First-principles data

At the r²SCAN level, Nb6SnTe (Pm-3) shows a states at the Fermi level of 0.32 per eV per atom.
According to r²SCAN, Cu2Cd Laves phase (P63/mmc) has a permittivity at 633 nm (ε1) of -18 and a permittivity at 633 nm (ε2) of 8.9.